HSE06 predicts that a Ga vacancy with added H near the interface of amorphous SiO2 on amorphous InGaZnO4 (2.6 Å into the amorphous InGaZnO4 from interface 1) (remark: one site in one model; this method missed its lab check) has an A_iso(17O) of the atom with the highest spin population, q = -1 of -46.7 MHz.

HSE06 gives V_O + Cl near the interface of a-Al2O3 on a-InGaZnO4 (in the amorphous InGaZnO4, 6.4 Å away from interface 1) (remark: one site in one model; this method missed its lab check) an A_iso(17O) of the atom with the highest spin population, q = +2 of -67.7 MHz.

HSE06 predicts that In_Hf near the a-HfO2/a-InGaZn4O7 interface (at a depth of 0.7 Å in amorphous HfO2 from interface 1, 5-fold coordinated by O) (remark: one site in one model; this method missed its lab check) has an A_iso(17O) of the atom with the highest spin population, q = 0 of -42.7 MHz.